Computed values

jamesonite Pb4FeSb6S14 was studied in RPBE (remark: it relaxed far from the starting structure), where its Fe spin moment equals 3.31 μB.
Within RPBE, C14 ScMn2 (P63/mmc, #194) is found to have a volume per atom of 15.3 Å3/atom.